{"compound": "In₅Ge", "space_group": "#65", "method": "r²SCAN", "C_abs/V of a small sphere in water (400–700 nm) [μm²/μm³]": 4.7, "C_abs/V of a small sphere in water (700–1350 nm) [μm²/μm³]": 1.2}